Calculated properties

SbTe5 (P2/m) by r2SCAN+rVV10 -> ΔE_f 0.01 eV atom⁻¹
monoclinic Rb₃SiTe₃ (C2/m, no. 12) by r2SCAN+rVV10 -> Rb 4p orbital occupancy per atom 6.0, occupied Rb 4p band centre relative to the VBM -11.07 eV, Si 3p orbital occupancy per atom 2.5, Te 5s orbital occupancy per atom 1.8, occupied Te 5s band centre relative to the VBM -9.99 eV, Te 5p orbital occupancy per atom 4.9
CuZn (C2/m) by r²SCAN -> interband ε_2 at 0.5 eV 39, interband ε_2 at 0.75 eV 13, interband ε_2 at 1 eV 5.5, interband ε_2 at 1.25 eV 4.3, interband ε_2 at 1.5 eV 5.8, interband ε_2 at 2 eV 5.5
orthorhombic AlMg₃Sb₃ (Pnma, no. 62) by r²SCAN -> mean atomic volume 25.0 Å3/atom
hexagonal In₃IrMg₃ (P6₃/mmc, no. 194) by r²SCAN -> λ_dip (reflectance) 520 nm, reflectance R(λ_dip) 62 %
Cs2H2SiP4O14 (P-1) by r²SCAN -> K_0 25 GPa
Pd2ZrSb (P63/mmc) by r²SCAN -> calculated band gap with SOC 0.00 eV
V3InC (Cmcm) by r²SCAN (remark: metallic, and in good metals electrons carry most of the heat) -> ratio of bulk modulus to shear modulus 1.74, speed of longitudinal sound waves 6.14 km s⁻¹, v_t 3.50 km s⁻¹, Debye-averaged speed of sound 3.89 km s⁻¹, T_D 484 K, minimum lattice thermal conductivity κ_min 1.3 W/m·K